First-principles data

Calculations on a surface Si atom (bonded to 3 Si, and to Ga of the adsorbate; 0.1 Å below the adsorbate-free surface's top heavy atom) beside intact adsorbed GaMe3 on clean Si(100)-p(2×2) surface with asymmetric dimers (adsorbed at a surface density of 0.85 × 10¹⁴ per cm²) with HSE06 ΔSCF on r²SCAN+rVV10 geometries (remark: its lab check passed, but had no case like this; at best metastable, as a reacted form is lower) yield a Si 2p3/2 binding energy (referenced to the vacuum level of the adsorbate-free surface, calibrated to one measured line) of 103.70 eV and a Si 2p3/2 core-level shift with respect to the substrate line of -0.60 eV.
Calculations on the reaction O-H* + RuCpEt(CO)2 → O-RuEt(CO)2* + CpH (RuCpEt(CO)2 = dicarbonyl(cyclopentadienyl)(ethyl)ruthenium) at a full inhibitor layer of acetic acid (bound by AcOH + OH* → C2H3O2* + H2O; 0.7 per nm²) on SiOCH, modeled as methylated amorphous SiO<sub>2</sub> with 2.8 Si-CH<sub>3</sub> and 1.4 OH per nm² (1.45 nm² surface unit cell) with ωB97M-V//r²SCAN+rVV10 (remark: not checked against measurements; one patch of a glass that a learned potential made; the slab may have a lower form) yield a transition-state energy referenced to the reactants at infinite separation of 1.49 eV, an activation barrier from the adsorbed state of 2.12 eV, a ΔE<sub>TS</sub> = E<sub>TS</sub>(with inhibitor) − E<sub>TS</sub>(without inhibitor), best site on each surface of 0.66 eV, a final-state energy with products adsorbed, relative to reactants at infinite separation of 1.03 eV and an overall energy change of reaction from isolated reactants to isolated products of 2.17 eV.
With r²SCAN+rVV10, we obtain for the reaction Zr-O + HCl → Zr-Cl + H-O of one molecule with one Zr-O bond in vitreous ZrO<sub>2</sub> (at one 1.94 Å bond selected for low transition-state and product energies, attacked Zr coordinated by 6 O, leaving O by 2 Zr, Zr–O–Zr angle 150°) (remark: this method missed its lab check on reaction energies; a learned potential made the glass; other bonds change too; the search is unsure in glasses with a metal; the molecule falls apart with no barrier; includes a lasting rearrangement of the glass) a product-state energy with the free molecule plus empty glass as the zero of energy (negative = more stable) of -0.75 eV.
Calculations on an O atom (bonded to 2 In and 2 Zn at 1.95 to 2.26 Å) in low-density amorphous structure of InGaZnO<sub>4</sub> at 5.24 grams per cubic centimetre (pristine, quenched model 8) with r2SCAN meta-GGA (remark: such values missed their lab check; a learned potential made the glass) yield a ¹⁷O quadrupolar coupling constant C_Q of -1.53 MHz and an electric field gradient asymmetry parameter of 0.50.
Calculations on CH<sub>3</sub>I* → CH<sub>3</sub>* + I* on Co(0001) with rev-vdW-DF2 (remark: not checked against measurements) yield a reaction energy for separately adsorbed reactants and products of -1.64 eV.
With r²SCAN+rVV10, we obtain for a 3-atom Rh cluster on monolayer 1T-PtSe2 (lowest heaped or upright form) a closest Rh···Rh contact within the cluster of 2.40 Å, a d<sub>min</sub>(Se_surf) of 2.36 Å, a cluster net charge from Bader analysis of 0.28 e, a cluster net spin magnetic moment from Hirshfeld analysis of 2.6 μB and a cluster adhesion energy referenced to the unrelaxed gas-phase cluster in its supported shape (positive means bound) of 5.13 eV.
With DFT (PBEsol), we obtain for wurtzite GaN with Ca on 12.5% of the cation sites and Zr on 12.5% of the cation sites (stress-free, one quasi-random Ga36Ca6Zr6N48 cell) (remark: the same calculation in HSE06 missed its lab check) a calculated bandgap energy (counting any defect levels) of 1.20 eV.
Calculations on wz-AlN:Zn,Zr with 16.7% Zn and 16.7% Zr as percentages of all cation sites ((0001) film, ε<sub>xx</sub> = ε<sub>yy</sub> = +1%, single SQS cell (Al<sub>32</sub>Zn<sub>8</sub>Zr<sub>8</sub>N<sub>48</sub>), single ferroelectric domain) with DFT (PBEsol) (remark: the same calculation in r2SCAN+rVV10 missed its lab check) yield a clamped-film piezoelectric coefficient d<sub>33</sub>,f along the film normal of 11.56 pm/V.
Calculations on aqueous [Hf(OH)4(H2O)2] (octahedral, singlet) with ωB97M-V/SMD//B3LYP-D4 with 12 explicit outer waters yield an average combined charge of the outer solvating waters in the intrinsic atomic orbital scheme of 0.05 e.
Calculations on V_O near the a-SiO<sub>2</sub>/1L-MoS<sub>2</sub> interface (2.5 Å into the amorphous SiO2 from interface 1, total charge +1, reaction: Si-H-Si → Si-Si + H on a nearby anion) with r²SCAN+rVV10 + transition-state theory with a kT/h prefactor (remark: one path at one site in one model; may include a change elsewhere in the stack; not checked against measurements) yield a log₁₀ of the forward reaction rate (s⁻¹) including zero-point energy at 125 °C of -21.7 and a log₁₀ of the forward reaction rate (s⁻¹) including zero-point energy at 400 °C of -7.4.
With r2SCAN meta-GGA, we obtain for an In atom (bonded to 6 O; 3.05 Å from the defect) at interstitial H (charge +1; as a hydroxyl; nearest metals Zn at 2.4 Å, In at 2.5 Å, In at 2.8 Å, In at 3.0 Å and In at 3.1 Å) in amorphous In-Ga-Zn oxide (In:Ga:Zn = 5:1:3) (remark: not checked against measurements; a learned potential made the glass; without the cell's charged background, about 0.2 eV higher per unit of positive charge; with the core hole its sign may differ) an In 1s XPS binding energy shift (initial-state approximation) referenced to the mean of all In sites in the defect-free film of 0.03 eV and an In 1s BE shift (initial state only, same atom, defective minus pristine) of 0.07 eV.
With PBEsol on rescaled r²SCAN geometries, we obtain for the O–vacancy complex in Mo in Im-3m, No. 229 (O neighboring 5 Mo, incl. vacancy formation, μ_O from H<sub>2</sub>O with H<sub>2</sub> as product) (remark: not checked against measurements) a solution energy E<sub>sol</sub> excluding zero-point energy of 2.64 eV and a ΔE<sub>sol</sub> (with r2SCAN ZPE correction) of 2.42 eV.
With HSE06 hybrid DFT, we obtain for O-deficient site (V_O) with added F close to the a-SiO<sub>2</sub>/a-InGaZnO<sub>4</sub> interface (0.8 angstroms inside the InGaZnO<sub>4</sub> (amorphous) from interface 1) (remark: one site in one model; not checked against measurements) a binding energy of F relative to a free F atom (positive if bound), charge state +1 before and after binding of 6.82 eV.
Calculations on the aqueous-phase water attack that cleaves the Si-O bond of a low-k carbon-doped oxide model (the Si(OSiH<sub>3</sub>)<sub>2</sub>(CH<sub>3</sub>)-OSiH<sub>3</sub> cluster) (neat H₂O, associative path, 3 added explicit H₂O) with r²SCAN-D4/SMD//B3LYP-D4 (remark: this method missed its lab check; the change with temperature is unreliable) yield a log₁₀(k<sub>TST</sub>/s⁻¹) per bond (pure H₂O, 80 °C) of -3.4 and a log₁₀(k<sub>TST</sub>/s⁻¹) per bond (pure H₂O, 160 °C) of -2.3.
With ωB97X-D3(BJ), we obtain for gaseous SiMe2(CF3) (name: dimethyl(trifluoromethyl)silicon) a shortest center-to-ligand Si-C distance of 1.868 Å, a center-to-ligand d<sub>max</sub>(Si–C) of 1.941 Å, a smallest C–Si–C bond angle of 106 ° and a largest angle subtended at Si by two C atoms of 114 °.
Calculations on an isolated slab with 6 metal-atom layers built from bulk P42/nmc HfO<sub>2</sub> in the (101) orientation (indexed on a 3.6 × 3.6 × 5.2 Å cell, bare, doped with 1 Ta for Hf and 1 N for O per 45 Å² cell, dopants in the second cation layer) with one-shot HSE06 on r²SCAN+rVV10 orbitals and geometries (remark: not checked against measurements; includes the doped film's leaving its phase; the k-mesh can miss a band edge) yield an IE (dopant-side face) of 5.39 eV, an ionisation energy of the far face of 7.99 eV, an electron affinity (E<sub>vac</sub> − E<sub>C</sub>), near-dopant face of 1.95 eV, a surface electron affinity on the side of the slab furthest from the dopant atoms of 4.55 eV and a calculated bandgap energy (counting any surface states) of 3.44 eV.
With DD-r²SCAN, we obtain for Be on Al's site next to a vacancy of Al in wurtzite AlN in P63mc (net spin 0 μB at charge -2 and 1 μB at charge -3) (remark: the spin is unsure; may be a broken-symmetry spin state; the pair isn't bound at some charges; such barriers missed their lab check, and real ones can be far lower) a Marcus hole-capture barrier, q = -3 of 1.91 eV.
Calculations on the reaction C5H7O2* + NH3 → Hacac + NH2* at a full inhibitor layer of acetylacetone (enol) (bound by Hacac → C5H7O2* + ½ H2; 2.5 per nm²) on pristine Ru(0001) (supercell area 1.57 nm², p<sub>gas</sub> = 10 Pa) with transition-state theory on optB88-vdW//r²SCAN+rVV10 (remark: r2SCAN+rVV10 missed its lab check on layers' densities and losses) yield an Arrhenius desorption energy E<sub>des</sub> of the gaseous product, T = 250 °C of 0.85 eV and a decadic logarithm of the rate constant for release of the gaseous product from the surface in s⁻¹ at 250 °C of 11.7.
With rev-vdW-DF2//r²SCAN+rVV10, we obtain for the etch step *PH + HF(g) → F (on 2 In) + *PH-H (HF splitting its H-F bond) on InP(100)-(2×2), ending in P dimers with one H each (1.39 nm² cell) (remark: not checked against measurements) a reactant adsorption energy before reaction (negative means binding) of -0.33 eV and a reaction energy relative to the separated reactants of -0.52 eV.
With HSE06 hybrid DFT, we obtain for Ga on Si's site in 4H-SiC in P63mc (in its lowest form at each charge) (remark: not checked against measurements) a change in defect formation energy at -1.5% volumetric strain under hydrostatic deformation, charge state 0 of 96 meV, a change in defect formation energy at +1.5% volumetric strain under hydrostatic deformation, charge state 0 of -95 meV, a change in defect formation energy at -2% biaxial strain in the (001) plane for charge state 0 of 152 meV, a change in defect formation energy at +2% biaxial strain in the (001) plane for charge state 0 of -191 meV, a ΔE<sub>form</sub> (-1% strain, uniaxial stress ∥ [100], q = 0, most stable orientation) of -16 meV and a ΔE<sub>form</sub> (+1% strain, uniaxial stress ∥ [100], q = 0, most stable orientation) of -77 meV.
With scalar-relativistic r²SCAN, we obtain for an isolated pair of neutral Ga and Cd atoms (lowest electronic state found, spin-unrestricted) an expectation value of the S² operator with the atoms 0.3 Å apart of 0.83, an expectation value of the S² operator with the atoms 0.35 Å apart of 0.75, an expectation value of the S² operator with the atoms 0.4 Å apart of 0.75, an expectation value of the S² operator with the atoms 0.45 Å apart of 0.76, an expectation value of the S² operator with the atoms 0.5 Å apart of 0.76 and an expectation value of the S² operator with the atoms 0.6 Å apart of 0.76.
With HSE06 hybrid DFT, we obtain for a missing O atom near the interface of SiO<sub>2</sub> with 4H-SiC(11-20) (a-SiO<sub>2</sub> side, 2.2 Å from interface 2, site with 2 Si nearest neighbors) (remark: one site in one model; this method missed its lab check) an A<sub>iso</sub>(29Si) of the atom with the highest spin population, q = +1 of -899.9 MHz.
With RPBE//rev-vdW-DF2, we obtain for the PF* → F* + P* step on Si-terminated RhSi(011), a MnP-type structure indexed with b < a < c an activation barrier relative to the adsorbed reactant of 0.49 eV.
With r2SCAN meta-GGA, we obtain for an O atom (bonded to 4 Ga at 1.89 to 2.18 Å) in amorphous gallium-zinc oxide (2:1 Ga:Zn) (pristine, quenched model 2) (remark: such values missed their lab check; a learned potential made the glass) a ¹⁷O quadrupolar coupling constant C_Q of 3.41 MHz and an electric field gradient asymmetry parameter of 0.52.